Calculated properties

formula	space group	functional	result
NaGeNO	Pmmn	DFT (PBEsol)	bulk modulus 121 GPa
RuCuGa2	Fm-3m	DFT (PBEsol)	volume 13.2 Å³/atom
TiHf2GeC4	P3m1	DFT (PBEsol)	formation energy -0.02 eV/atom
NaHSe	Amm2	LDA+SOC	theoretical smallest direct gap 1.736 eV